MgNiGe₃ in Cmmm, #65
functional: DFT-r2SCAN
field gradient Vzz (Mg): 0.55 ×10²¹ V/m²
field gradient's asymmetry (Mg): 0.35
quadrupole coupling size (Mg): 2.65 MHz
highest NQR line (Mg): 0.777 MHz
field gradient Vzz (Ni): -3.10 ×10²¹ V/m²
field gradient's asymmetry (Ni): 0.09

Rb₃KAu₂As₂ in Pm, #6
functional: r2SCAN+rVV10
field gradient Vzz (K): -0.79 ×10²¹ V/m²
field gradient's asymmetry (K): 0.65
quadrupole coupling size (K): 1.15 MHz
highest NQR line (K): 0.616 MHz

CaRu2GeAs in I4mm
functional: DFT-r2SCAN
field gradient Vzz (Ca): -2.89 ×10²¹ V/m²
field gradient's asymmetry (Ca): 0.00
quadrupole coupling size (Ca): 2.85 MHz
highest NQR line (Ca): 0.611 MHz
field gradient Vzz (Ru): 3.72 ×10²¹ V/m²
field gradient's asymmetry (Ru): 0.22

Hf₃IrZn₂ in P3̄m1, #164
functional: DFT-r2SCAN
field gradient Vzz (Zn): 0.53 ×10²¹ V/m²
field gradient's asymmetry (Zn): 0.00
quadrupole coupling size (Zn): 1.58 MHz
highest NQR line (Zn): 0.473 MHz

LaScW2C3 in Cm
functional: DFT-r2SCAN
field gradient Vzz (La): -14.1 ×10²¹ V/m²
field gradient's asymmetry (La): 0.70
quadrupole coupling size (La): 70.2 MHz
highest NQR line (La): 14.2 MHz
field gradient Vzz (Sc): 1.63 ×10²¹ V/m²
field gradient's asymmetry (Sc): 0.17

K2MnF5·H2O in P21/m
functional: r2SCAN+U
field gradient Vzz (Mn): -6.49 ×10²¹ V/m²
field gradient's asymmetry (Mn): 0.24
quadrupole coupling size (Mn): 51.8 MHz
highest NQR line (Mn): 15.4 MHz
field gradient Vzz (O): -13.5 ×10²¹ V/m²
field gradient's asymmetry (O): 0.90

Sc₂CuAu in P4/mmm, #123
functional: DFT-r2SCAN
field gradient Vzz (Sc): 0.90 ×10²¹ V/m²
field gradient's asymmetry (Sc): 0.86
quadrupole coupling size (Sc): 4.78 MHz
highest NQR line (Sc): 0.941 MHz
field gradient Vzz (Cu): -1.03 ×10²¹ V/m²
field gradient's asymmetry (Cu): 0.00

Co₆AlGe in P4/mmm, #123
functional: DFT-r2SCAN
field gradient Vzz (Al): -0.01 ×10²¹ V/m²
field gradient Vzz (Ge): 0.38 ×10²¹ V/m²
field gradient's asymmetry (Ge): 0.00
quadrupole coupling size (Ge): 1.80 MHz
highest NQR line (Ge): 0.300 MHz

Ca₂AuZn₄Ge₃ in P4̄m2, #115
functional: DFT-r2SCAN
field gradient Vzz (Ca): -1.06 ×10²¹ V/m²
field gradient's asymmetry (Ca): 0.69
quadrupole coupling size (Ca): 1.04 MHz
highest NQR line (Ca): 0.212 MHz

C₁₅H₁₈O₄S in P1̄, #2
functional: r2SCAN+rVV10
field gradient Vzz (S): -20.1 ×10²¹ V/m²
field gradient's asymmetry (S): 0.19
quadrupole coupling size (S): 33.7 MHz
highest NQR line (S): 17.0 MHz

Li2TlAlTe4 in I-4
functional: r2SCAN+rVV10
field gradient Vzz (Tl): -0.76 ×10²¹ V/m²
field gradient's asymmetry (Tl): 0.00
field gradient Vzz (Al): 0.31 ×10²¹ V/m²
field gradient's asymmetry (Al): 0.00
quadrupole coupling size (Al): 1.09 MHz
highest NQR line (Al): 0.326 MHz

CsKVCl₆ in Cm, #8
functional: r2SCAN+U+rVV10
field gradient Vzz (Cs): 3.89 ×10²¹ V/m²
field gradient's asymmetry (Cs): 0.68
quadrupole coupling size (Cs): 0.322 MHz
highest NQR line (Cs): 0.066 MHz
field gradient Vzz (K): 0.42 ×10²¹ V/m²
field gradient's asymmetry (K): 0.75

Y₃FeCo₆Ni₂ in R3̄m, #166
functional: DFT-r2SCAN
field gradient Vzz (Fe): -5.27 ×10²¹ V/m²
field gradient's asymmetry (Fe): 0.00
field gradient Vzz (Co): -1.81 ×10²¹ V/m²
field gradient's asymmetry (Co): 0.75
quadrupole coupling size (Co): 18.4 MHz
highest NQR line (Co): 3.70 MHz

Gd₂TeS₂ in P3̄m1, #164
functional: r2SCAN+rVV10
field gradient Vzz (Gd): 4.73 ×10²¹ V/m²
field gradient's asymmetry (Gd): 0.01
quadrupole coupling size (Gd): 145 MHz
highest NQR line (Gd): 72.7 MHz
field gradient Vzz (Te): -1.36 ×10²¹ V/m²
field gradient's asymmetry (Te): 0.02

SrPt₂Zn₂ in I4/mmm, #139
functional: DFT-r2SCAN
field gradient Vzz (Sr): 1.69 ×10²¹ V/m²
field gradient's asymmetry (Sr): 0.00
quadrupole coupling size (Sr): 12.5 MHz
highest NQR line (Sr): 2.08 MHz

ZnIn₂Ga₈ in P4/mmm, #123
functional: DFT-r2SCAN
field gradient Vzz (Zn): -0.91 ×10²¹ V/m²
field gradient's asymmetry (Zn): 0.00
quadrupole coupling size (Zn): 2.68 MHz
highest NQR line (Zn): 0.803 MHz
field gradient Vzz (In): 0.36 ×10²¹ V/m²
field gradient's asymmetry (In): 0.00